[r2SCAN meta-GGA] V4CN3 (Pm-3m), -3.6% strain along the [001] axis, no transverse cell relaxation: mean distance to the nearest neighbour = 1.984 Å, shortest distance from V to its first shell of neighbours = 1.984 Å, longest distance from V to its first shell of neighbours = 2.058 Å
[DFT (PBEsol)] TaNbAsP (Imm2), +6.75% [001]/[010] shear strain: mean distance to the nearest neighbour = 2.528 Å, shortest distance from Nb to its first shell of neighbours = 2.518 Å, longest distance from Nb to its first shell of neighbours = 2.604 Å
[r2SCAN meta-GGA] Nb4AsP3 (C2), +4.5% [001]/[010] shear strain: mean distance to the nearest neighbour = 2.528 Å, shortest distance from Nb to its first shell of neighbours = 2.507 Å, longest distance from Nb to its first shell of neighbours = 2.619 Å
[DFT (PBEsol)] Ga5Al5C6N2 (P3m1), +5.4% [11-20]/[1-100] shear strain: mean distance to the nearest neighbour = 1.940 Å, shortest distance from C to its first shell of neighbours = 1.890 Å, longest distance from C to its first shell of neighbours = 2.335 Å
[DFT (PBE)] SiGeS2Se2, two-dimensional crystal: mean distance to the nearest neighbour = 2.394 Å, height between the outermost atoms = 3.008 Å, lattice constant a = 3.491 Å, lattice constant b = 5.985 Å, mean distance from the Si site to its 6 nearest neighbours = 2.429 Å
[DFT (PBE)] LaScO3 (P3m1), at the lattice parameters of LaLuO3: mean distance to the nearest neighbour = 2.268 Å, mean distance from the Sc site to its first shell of neighbours = 2.247 Å
[DFT (PBEsol)] WMo2Pt6 (C2/m), -2.4% strain along the [001] axis, no transverse cell relaxation: mean distance to the nearest neighbour = 2.684 Å, shortest distance from Pt to its first shell of neighbours = 2.673 Å, longest distance from Pt to its first shell of neighbours = 2.791 Å
[DFT (PBEsol)] HfW2VO8 (P2/m), at the lattice parameters of HfW2NbO8: mean distance to the nearest neighbour = 1.984 Å, mean distance from the V site to its 6 nearest neighbours = 2.016 Å
[DFT (PBE)] CdZnO2 (R3m), under biaxial strain of +3% in the (10-10) plane, other dimensions fixed: mean distance to the nearest neighbour = 2.078 Å, shortest distance from Zn to its first shell of neighbours = 2.003 Å, longest distance from Zn to its first shell of neighbours = 2.118 Å
[r2SCAN meta-GGA] Ac3Ge (P63/mmc), on the lattice of Ac3Si: mean distance to the nearest neighbour = 3.410 Å, mean distance from the Ge site to its 12 nearest neighbours = 3.606 Å
[DFT (PBE)] Ga2SeS, sheet: mean distance to the nearest neighbour = 2.415 Å, height between the outermost atoms = 4.957 Å, lattice constant a = 3.734 Å, lattice constant b = 19.38 Å, mean distance from the Ga site to its 4 nearest neighbours = 2.447 Å
[DFT (PBEsol)] CdFe2O4 (I4_1/amd), under biaxial strain of +2% in the (001) plane, other dimensions fixed: mean distance to the nearest neighbour = 2.046 Å, shortest distance from Fe to its first shell of neighbours = 2.023 Å, longest distance from Fe to its first shell of neighbours = 2.081 Å
[rev-vdW-DF2] Ge4S2SeTe (Pm), under biaxial strain of +2% in the (001) plane, other dimensions fixed: mean distance to the nearest neighbour = 2.533 Å, shortest distance from Ge to its first shell of neighbours = 2.432 Å, longest distance from Ge to its first shell of neighbours = 2.804 Å
[DFT (PBEsol)] InGaAl4N6 (P3m1), under biaxial strain of +2.4% in the (11-20) plane, other dimensions fixed: mean distance to the nearest neighbour = 1.946 Å, shortest distance from Al to its first shell of neighbours = 1.908 Å, longest distance from Al to its first shell of neighbours = 1.966 Å
[DFT (PBEsol)] LiSbS2 (C2/c) (remark: doubtful): mean distance to the nearest neighbour = 2.606 Å, shortest distance from Sb to its first shell of neighbours = 2.586 Å, longest distance from Sb to its first shell of neighbours = 2.791 Å
[DFT (PBEsol)] VZr7N8 (P-3m1), at the lattice parameters of VMo7N8: mean distance to the nearest neighbour = 2.107 Å, mean distance from the Zr site to its 6 nearest neighbours = 2.162 Å
[PBE+D3(BJ)] ZnSnF6 (Pm), under biaxial strain of +2% in the (100) plane, other dimensions fixed: mean distance to the nearest neighbour = 1.955 Å, shortest distance from Sn to its first shell of neighbours = 1.976 Å, longest distance from Sn to its first shell of neighbours = 2.120 Å
[DFT (PBE)] InCuSc2O4 (P-6m2), at the lattice parameters of InCuGa2O4: mean distance to the nearest neighbour = 1.985 Å, mean distance from the Sc site to its 6 nearest neighbours = 2.058 Å
[r2SCAN meta-GGA] V3BiSb (R-3m), under biaxial strain of +1% in the (0001) plane, other dimensions fixed: mean distance to the nearest neighbour = 2.685 Å, shortest distance from Sb to its first shell of neighbours = 2.758 Å, longest distance from Sb to its first shell of neighbours = 2.800 Å
[DFT (PBE)] Al3PAsSb (P3m1), at the lattice parameters of Ga3PAsSb: mean distance to the nearest neighbour = 2.472 Å, mean distance from the Al site to its 4 nearest neighbours = 2.529 Å
[DFT (PBEsol)] BiP, two-dimensional crystal: mean distance to the nearest neighbour = 2.462 Å, height between the outermost atoms = 2.915 Å, lattice constant a = 4.406 Å, lattice constant b = 12.22 Å, mean distance from the Bi site to its 3 nearest neighbours = 2.869 Å
[DFT (PBE)] Sc2HfSiO7 (Cm), on the lattice of Sc2TiSiO7: mean distance to the nearest neighbour = 1.811 Å, mean distance from the Hf site to its 4 nearest neighbours = 1.944 Å
[DFT (PBEsol)] NaCrO2 (C2/m), at the lattice parameters of NaVO2: mean distance to the nearest neighbour = 2.080 Å, mean distance from the Cr site to its 6 nearest neighbours = 1.999 Å
[r2SCAN meta-GGA] Ta2Nb2AsP3 (Pmm2), +2.4% strain along the [100] axis, no transverse cell relaxation: mean distance to the nearest neighbour = 2.562 Å, shortest distance from Ta to its first shell of neighbours = 2.556 Å, longest distance from Ta to its first shell of neighbours = 2.622 Å
[DFT (PBEsol)] SnCrTe3, sheet: mean distance to the nearest neighbour = 2.737 Å, height between the outermost atoms = 3.429 Å, lattice constant a = 6.961 Å, mean distance from the Sn site to its 4 nearest neighbours = 2.775 Å
[DFT (PBE)] HfO2 (P42/nmc), +1% uniaxial strain along [001], other dimensions held: mean distance to the nearest neighbour = 2.061 Å, shortest distance from O to its first shell of neighbours = 2.061 Å, longest distance from O to its first shell of neighbours = 2.061 Å
[DFT (PBEsol)] anhydrite (CaSO4), under biaxial strain of +1% in the (100) plane, other dimensions fixed: mean distance to the nearest neighbour = 1.633 Å, shortest distance from Ca to its first shell of neighbours = 2.368 Å, longest distance from Ca to its first shell of neighbours = 2.567 Å
[DFT (PBE)] YHfCoNi (Pmc2_1), +2.4% strain along the [100] axis, no transverse cell relaxation: mean distance to the nearest neighbour = 2.631 Å, shortest distance from Ni to its first shell of neighbours = 2.601 Å, longest distance from Ni to its first shell of neighbours = 2.841 Å
[DFT (PBE)] NaLiCu2O4 (P-1), under biaxial strain of +1.5% in the (010) plane, other dimensions fixed: mean distance to the nearest neighbour = 1.959 Å, shortest distance from Li to its first shell of neighbours = 2.161 Å, longest distance from Li to its first shell of neighbours = 2.456 Å
[DFT (PBEsol)] TaVO5 (P2_1/m), +1% strain along the [100] axis, no transverse cell relaxation: mean distance to the nearest neighbour = 1.797 Å, shortest distance from Ta to its first shell of neighbours = 1.861 Å, longest distance from Ta to its first shell of neighbours = 2.226 Å
[DFT (PBE)] MoC (P6_3/mmc), at the lattice parameters of MoN: mean distance to the nearest neighbour = 2.178 Å, mean distance from the C site to its 6 nearest neighbours = 2.178 Å
[DFT (PBEsol)] ZnCl2, sheet, on the lattice of NiCl2: mean distance to the nearest neighbour = 2.422 Å, height between the outermost atoms = 2.809 Å, mean distance from the Zn site to its 6 nearest neighbours = 2.422 Å